* BaPbNiF6 in P3, No. 143: r2SCAN+U shifted to the HSE06 gap onset of direct absorption at 1 per μm 6.14 eV, calculated onset above band gap 0.07 eV, onset of direct absorption at 10 per μm 6.82 eV, direct absorption at 589 nm 0.00 per μm, efficiency of an ideal solar cell 0.5 μm thick by direct absorption 0.0 %
* SrAl2Br8 in P2/c, No. 13: r2SCAN+rVV10 shifted to the HSE06 gap onset of direct absorption at 1 per μm 5.43 eV, calculated onset above band gap 0.18 eV, onset of direct absorption at 10 per μm 6.42 eV, direct absorption at 589 nm 0.00 per μm, efficiency of an ideal solar cell 0.5 μm thick by direct absorption 0.0 %
* C8H40N4O16P4 in P21/c, No. 14: r2SCAN+rVV10 shifted to the HSE06 gap onset of direct absorption at 1 per μm 8.39 eV, calculated onset above band gap 0.58 eV, onset of direct absorption at 10 per μm 9.37 eV, direct absorption at 589 nm 0.00 per μm, efficiency of an ideal solar cell 0.5 μm thick by direct absorption 0.0 %
* Ba3B6O11F2 in P21, No. 4: r2SCAN shifted to the HSE06 gap onset of direct absorption at 1 per μm 7.59 eV, calculated onset above band gap 0.51 eV, onset of direct absorption at 10 per μm 8.41 eV, direct absorption at 589 nm 0.00 per μm, efficiency of an ideal solar cell 0.5 μm thick by direct absorption 0.0 %
* Sr4Zr3TiO12 in P-1, No. 2: r2SCAN shifted to the HSE06 gap onset of direct absorption at 1 per μm 4.54 eV, calculated onset above band gap 0.30 eV, onset of direct absorption at 10 per μm 4.97 eV, direct absorption at 589 nm 0.00 per μm, efficiency of an ideal solar cell 0.5 μm thick by direct absorption 0.0 %
* K2B12F12·4H2O in P-1, No. 2: r2SCAN shifted to the HSE06 gap onset of direct absorption at 1 per μm 7.86 eV, calculated onset above band gap 3.80 eV, onset of direct absorption at 10 per μm 8.24 eV, direct absorption at 589 nm 0.00 per μm, efficiency of an ideal solar cell 0.5 μm thick by direct absorption 0.0 %
* BaNb2O6 in C2221: r2SCAN shifted to the HSE06 gap onset of direct absorption at 1 per μm 4.54 eV, calculated onset above band gap 0.10 eV, onset of direct absorption at 10 per μm 4.94 eV, direct absorption at 589 nm 0.00 per μm, efficiency of an ideal solar cell 0.5 μm thick by direct absorption 0.0 %
* Fr2Mg3F8 in C2/m: r2SCAN shifted to the HSE06 gap+SOC onset of direct absorption at 1 per μm 7.28 eV, calculated onset above band gap 0.13 eV, onset of direct absorption at 10 per μm 8.81 eV, direct absorption at 589 nm 0.00 per μm, efficiency of an ideal solar cell 0.5 μm thick by direct absorption 0.0 %